Computed values

1. Al8SiCN4S2 (Amm2): PET-OMat-S (machine-learned potential) transverse acoustic velocity vT in polycrystalline form 4.984 km/s, Debye temperature from elastic constants 683.6 K
2. CdCu2SiSSe3 (010) (Cm, monoclinic), 8.0 Å thick film: r2SCAN meta-GGA ionisation energy 5.67 eV
3. YScInAl intermetallic (F-43m, cubic): HSE06 hybrid DFT density of states N(E) averaged over approximately EF ± 0.4 eV 0.402 states/eV per atom
4. Ca2LaSbO6 (P21/c), (001) surface, 4.1 Å film: MACE-MPA-0 (machine-learned potential) γ_surf 1.38 J/m^2
5. Ru7Ir5 intermetallic (P3m1, trigonal), substitutional Co on the Ru site (site 4 of 7), 4.76% Co substitution: r2SCAN meta-GGA lattice parameter a 2.713 Å, c-axis length 25.83 Å, average distance from the impurity site to the 12 nearest atoms 2.644 Å, ΔV_atom/V_atom -0.580 %
6. palmierite-type Nb2Ba3O8, substitutional Au on the Nb site, site fraction 1/4: r2SCAN meta-GGA lattice parameter a 6.028 Å, c-axis length 21.56 Å, average distance from the impurity site to the 4 nearest atoms 1.970 Å, ΔV_atom/V_atom -0.182 %
7. Ru2Ir3Zn intermetallic (P4/mmm, tetragonal), (110) slab, 11.5 Å thick film: DFT (PBEsol) electron work function 5.25 eV
8. wurtz-stannite CdCu2SiS4, substitutional As on the Cu site, site fraction 1/8: r2SCAN meta-GGA (remark: doubtful: a label or description may not fit the structure that was computed) average distance from the impurity site to the 4 nearest atoms 2.558 Å
9. ZrCo4Au (F-43m): HSE12 density of states N(E) averaged over approximately EF ± 0.4 eV 0.210 states/eV per atom, spin polarization P close to the Fermi level 25.84 %, highest spin moment of any atom 2.041 μB
10. zinc hafnium tin oxide Zn4HfSnO8 (P2/m, monoclinic), substitutional N on the O site (next to 2 Sn and 2 Zn), site fraction 1/16: RS-DDH calculated occupied-unoccupied gap 2.189 eV, total magnetization of the cell 1 μB, highest spin moment of any atom 0.515 μB
11. A15 Nb3Si (Pm-3n, cubic), substitutional Re on the Nb site, site fraction 1/24: HSE06 hybrid DFT (remark: doubtful: the cell isn't fully relaxed) density of states N(E) averaged over approximately EF ± 0.4 eV 0.780 states/eV per atom
12. LaIrSn3 intermetallic (I4mm, tetragonal), (100) slab, 7.1 Å thick film: r2SCAN+SOC γ_surf 0.84 J/m^2